Simulation summary

| formula | case | theory | remark | ⁷¹Ga quadrupolar coupling constant C_Q [MHz] | quadrupole asymmetry parameter η |
|---|---|---|---|---|---|
| amorphous InGaO_x (In/Ga = 1/5) | Ga atom (bonded to 3 O and 1 H; to 4 O without the defect; 1.63 Å from the defect) at an O vacancy holding one H (charge +1; as H on metal; the missing O was bonded to 1 In and 2 Ga; nearest metals Ga at 1.6 Å, Ga at 2.0 Å, In at 2.5 Å, Ga at 3.3 Å and Ga at 3.6 Å) | r²SCAN | such values missed their lab check; a learned potential made the glass | 31.9 | 0.43 |